ordered Ga0.75Al0.25N (space group No. 156), -0.8% strain applied along the [0001] axis / GLLB-SC / hole effective mass (harmonic mean over directions): 0.601 m0
O (oxygen) (space group No. 136), P = 1.5 GPa / HSE06+D3 / highest spin moment of any atom: 0.830 Bohr magnetons